DFT results

Compound & Space group & Method & Volume [Å^3/atom] \\
\hline
Ba2Lu2O5 & Ima2 & r2SCAN & 17.8 \\
ZrNb2C3 (zirconium niobium carbide) & Immm, orthorhombic & r2SCAN & 11.8 \\